First-principles data

Within DFT (PBE), ordered Ga0.375Al0.625Sb0.25As0.75 (Cm, no. 8) is found to have a m_e* of 0.05 m₀.
Cd6S5Te (P1) was studied in DFT (PBEsol), where its m_e* equals 0.09 m₀.